Calculated properties

With r²SCAN-L, we obtain for V3Si (Fm-3m) a DOS within ~0.4 eV of EF of 1.045 states/eV per atom.